DFT results

melt-quenched amorphous InGaZnO$_4$ (quench rate 3 K/ps), Zn atom (bonded to 4 O at 1.96 to 2.05 Å), defect-free, quenched sample 4 by r2SCAN with semicore states (remark: such values missed their lab check; a learned potential made the glass) => ⁶⁷Zn quadrupolar coupling constant C_Q -22.2 MHz